Q: What does RPBE ΔSCF on r2SCAN+rVV10 geometries give for a Cl atom (bonded to Ti of the surface) of the adsorbed product of the step TaCl5 → TaCl4* + Cl* on clean TiN(100) (areal coverage of 0.86 per square nanometer) (remark: not checked against measurements; the product may have lower forms)?
A: The ΔEB(Cl 2p3/2) + Φ(adsorbate-free surface), relative to the average over 5 Cl bonded to Ta in gaseous TaCl5 is -5.33 eV.

Q: What does PBEsol ΔSCF on r2SCAN+rVV10 geometries give for a Cl atom (bonded to 3 Co of the surface) of the adsorbed product of the step BCl3 → BCl2* + Cl* on bare Co(0001) (coverage 1.19 per nm²) (remark: not checked against measurements; the product may have lower forms)?
A: The Cl 2p3/2 BE shift (after adding the work function of the surface without adsorbates, reference: Cl attached to B in BCl3 vapor) is -2.98 eV.

Task: estimate the r2SCAN ΔSCF on r2SCAN+rVV10 geometries result for a Cl atom (bonded to Zr; accepting an H bond from O; one of 4 alike) of intact adsorbed ZrCl4 on (3OH + H2O)/AlN(0001) with one adsorbate on each top-layer Al (areal coverage of 1.00 per square nanometer) (remark: not checked against measurements; the slab has an unscreened polarization field; the surface is metastable, as it has a lower form; partly dissociated, with a bond stretched by over 18%; a bond of the surface opens).
Answer: Cl 2p3/2 core-level shift (CLS) from the line of Cl bound to Zr in gas-phase ZrCl4 -3.27 eV, initial-state component of the Cl 2p3/2 binding energy shift with respect to Cl bound to Zr in gaseous ZrCl4 -2.23 eV and final-state contribution to the Cl 2p3/2 core-level shift relative to Cl bonded to Zr in gas-phase ZrCl4 -1.04 eV

Task: estimate the r2SCAN ΔSCF on r2SCAN+rVV10 geometries result for a Cl atom (bonded to Ta of the surface; one of 2 alike) of reacted SOCl2 (split into OS (on Ta) and 2 × Cl (on Ta)) on adsorbate-free cubic-phase TaN(100) with structural distortion (areal coverage of 0.65 per square nanometer) (remark: not checked against measurements; the thin slab distorts; the surface is metastable, as it has a lower form; the slab is probably too thin, so it may be 0.4 eV off; other products may be lower).
Answer: Cl 2p3/2 BE shift (after adding the work function of the surface without adsorbates, reference: Cl attached to S in SOCl2 vapor) -4.86 eV, Cl 2p3/2 BE shift, initial-state part (adsorbate-free surface WF added, reference: Cl bonded to S in gas-phase SOCl2) -2.74 eV and Cl 2p3/2 BE shift due to final-state effects, referenced to Cl bound to S in SOCl2 vapor (WF of the adsorbate-free surface added to the BE) -2.12 eV